When a neutral vanadium vacancy (Vac_V) in VTi2O4 [Fdd2] is calculated with r2SCAN+U, the total magnetic moment change ΔM upon vacancy formation is -1 μB.
We ran HSE06 hybrid DFT on a neutral oxygen vacancy (VO) in LN-type TiZnO3 and found that its total magnetic moment change ΔM upon vacancy formation is 0.00 μB.
When a neutral Se vacancy in Mg3CdSe4 [Pmn21] is calculated with r2SCAN+rVV10, the total magnetic moment change ΔM upon vacancy formation is 0.00 μB.
We ran r2SCAN+rVV10 on a neutral tellurium vacancy (VTe) in rock-salt CdTe [Fm-3m] and found that its total magnetic moment change ΔM upon vacancy formation is 0.00 μB.
When a neutral sulfur vacancy (VS) in Sc3Te2S2 [C2/m] is calculated with r2SCAN meta-GGA, the total magnetic moment change ΔM upon vacancy formation is 0.00 μB.
We ran HSE06 hybrid DFT on a neutral oxygen vacancy (VO) in AgKP2O6 [P21/c] and found that its total magnetic moment change ΔM upon vacancy formation is 0.00 μB.
When a neutral oxygen vacancy (VO) in Ti2Sr2O5 [P4/mmm] is calculated with r2SCAN meta-GGA, the total magnetic moment change ΔM upon vacancy formation is 0.01 μB.
When a neutral oxygen vacancy (VO) in WHfLi2O6 [R3] is calculated with r2SCAN meta-GGA, the total magnetic moment change ΔM upon vacancy formation is 0.00 μB.
We ran r2SCAN+rVV10 on a neutral tin vacancy (VSn) in SnK2Se3 [P-1] and found that its total magnetic moment change ΔM upon vacancy formation is 0.00 μB.
We ran r2SCAN+rVV10 on a neutral Cu vacancy in Cu2GeTe3 [Imm2] and found that its total magnetic moment change ΔM upon vacancy formation is 0.00 μB.
We ran r2SCAN meta-GGA on a neutral calcium vacancy (VCa) in Pd4Ca2As3 [P-62m] and found that its total magnetic moment change ΔM upon vacancy formation is 0.00 μB.
We ran r2SCAN meta-GGA on a neutral O vacancy in VMo2O6 [P42/mnm] and found that its total magnetic moment change ΔM upon vacancy formation is 1.85 μB.